Calculated properties

## Y₅Rh₄Pt (P4/mmm)
r²SCAN results
Re ε_r at 633 nm wavelength: -4.9
imaginary part of the dielectric function at 633 nm: 9.4

## Co₃Ga₄ (C2/m)
r²SCAN results
NN Co–Ga separation: 2.39 Å
Co–Co nearest-neighbor distance: 2.49 Å